Calculations on Sc$_6$Al$_2$CN (space group Fm-3m) (-2.4% uniaxial deformation along [111]) with WC yield a calculated bandgap of 0.00 eV. Calculations on W$_3$SiGe$_5$ (space group C2) with SG4 yield a calculated bandgap of 0.00 eV.